Calculated properties

According to PBEsol, InGaAlSb3 (P3m1) has a lowest optical phonon at the zone centre (negative if imaginary) of 33.56 cm⁻¹. At the PBE+D3 level, hexagonal gallium(II) sulfide (P6̄m2, No. 187) shows a formation energy of -0.79 eV/atom. As measured, GaS (P63/mmc) has a formation enthalpy of -209.3 kJ/mol (298 K). At the r2SCANh level, SrSnCrNbO6 (F-43m) (remark: not the ground state) shows a net magnetic moment of 0.30 μB/atom. According to r2SCAN+D3(BJ), rhombohedral InGa₄AlP₆ (indium gallium aluminum phosphide) (R3, No. 146) (+2% biaxial strain in the (0001) plane, other dimensions held) has a calculated band gap of 1.46 eV. According to MACE-MPA-0 (machine-learned potential), hexagonal Zn₂InAlO₅ (zinc indium aluminum oxide) (P6₃/mmc, No. 194) (-1% biaxial strain in the (0001) plane) has a volume of 11.7 Å³/atom. According to r²SCAN, 3R-MoSSe (remark: doubtful: it includes the strain energy of another functional's geometry) has a formation energy of -0.84 eV/atom. According to vdW-DF, monoclinic TaWSe₄ (tantalum tungsten selenide) (C2/m, No. 12) (remark: doubtful) has a density of states within about 0.4 eV of the Fermi level of 0.451 states/eV per atom. At the rev-vdW-DF2 level, trigonal In₃B₃N₅As (P3m1, No. 156) shows a formation energy of 0.00 eV/atom.